Simulation summary

crystal; space group; method; ε′(633 nm); imaginary part of the dielectric constant at a wavelength of 633 nm
Li2Mg2Rh2InGa; P-4m2; r2SCAN; -7.6; 10
Pd₃Cu₄Au; #123; r2SCAN; -9.9; 17
Cs₄NaAu₃; #25; r2SCAN; 2.6; 5.3
TiNi₂Au; #59; r2SCAN; 6.1; 30